Calculations on the (010) surface plane of monoclinic ZrTi₃N₄ in C2/m (thickness t = 6.1 Å) with GGA-PBEsol yield a mean nearest-neighbor separation of 2.007 Å, a film thickness (nucleus to nucleus) of 4.570 Å and a shortest interatomic distance of 1.924 Å.
With GGA-PBE, we obtain for the (11-20) surface of Al2CO in P-6m2 (8.7 Å film) a mean nearest-neighbor separation of 1.945 Å, a film thickness (nucleus to nucleus) of 7.191 Å and a shortest interatomic distance of 1.896 Å.
With PBE+D3(BJ), we obtain for a two-dimensional (2D) nanosheet of tetragonal tin monoxide (1 ML) a mean nearest-neighbor separation of 2.247 Å, a thickness between the outermost atoms of 2.371 Å and a lattice parameter a of 3.817 Å.
Calculations on the (11-20) surface plane of rhombohedral Al₂PAs in R3m (thickness t = 7.9 Å) with GGA-PBEsol yield a mean nearest-neighbor separation of 2.367 Å, a film thickness (nucleus to nucleus) of 6.586 Å and a shortest interatomic distance of 2.331 Å.